Calculated properties

At the r²SCAN level, Mo (bcc) sigma-5 (210)[001] symmetric tilt boundary containing S (substitutional for Mo in the GB plane, 0.89 nm² per solute) (remark: this method missed its lab check) shows a segregation energy from a substitutional site in bulk Mo (negative if bound) of -2.68 eV.